## LiGaSi2O6 in C2/c, Ga on Si's site
r2SCAN with HSE06 band edges results
remark: The perfect crystal gains by a distortion that a defect or a carrier set off in another calculation, so it is probably unstable at 0 K, and these numbers are for the undistorted form
E(0/1-) - E_VBM: 1.46 eV
E_CBM - E(0/1-): 5.06 eV